Formula & Symmetry & Case & Theory & Result \\
\hline
tetragonal Nb$_2$RhCo$_2$ & P4/mbm, tetragonal & $\mathrm{v_{Co}}^{0}$ center, supercell size: 30 atoms & DFT-HSE06 & DOS within ~0.4 eV of E$_F$ 0.548 states/eV per atom \\
cubic TiWMn$_4$ & F$\bar{4}$3m, cubic & $\mathrm{v_{Ti}}^{0}$ center, supercell size: 24 atoms & DFT (LDA) & DOS within ~0.4 eV of E$_F$ 1.402 states/eV per atom \\
orthorhombic HfZr$_2$Ni$_4$Ge$_2$Si$_2$ & Immm, orthorhombic & - & DFT-PBEsol & DOS within ~0.4 eV of E$_F$ 0.403 states/eV per atom; G$_{VRH}$ 108.1 GPa; polycrystalline Young's modulus (Hill) 269.8 GPa; highest phonon frequency at q = 0 for the cell used in the calculation 408.2 1/cm; energy of mixing ΔE$_{mix}$ (reference states: Zr$_3$Ni$_4$Ge$_2$Si$_2$ and Hf$_3$Ni$_4$Ge$_2$Si$_2$, both in space group Immm) 12.55 meV per atom; ν$_H$ 0.248 \\
cubic Cu$_6$SnO$_8$ & Fm$\bar{3}$m, cubic & $\mathrm{v_{Cu}}^{0}$ center, supercell size: 30 atoms & MS-B86bl & DOS within ~0.4 eV of E$_F$ 0.417 states/eV per atom \\
Rh3Co7 & Cm & Ag substituting for Rh (next to 10 Co and 2 Rh), 1 in 9 & BEEF-vdW & DOS within ~0.4 eV of E$_F$ 1.091 states/eV per atom; spin polarisation near the Fermi level -40.51 %; total spin moment per cell 41.81 Bohr magnetons; highest spin magnetic moment among all atomic sites 1.826 Bohr magnetons \\
LaRhAsO & P4/nmm & - & r²SCAN+SOC & DOS within ~0.4 eV of E$_F$ 0.460 states/eV per atom \\
tetragonal TiIr$_2$Cu & P4/mmm, tetragonal & - & DFT-HSE06 & DOS within ~0.4 eV of E$_F$ 0.608 states/eV per atom \\
Ag5Al6 & C2/m & - & DFT-r2SCAN & DOS within ~0.4 eV of E$_F$ 0.286 states/eV per atom \\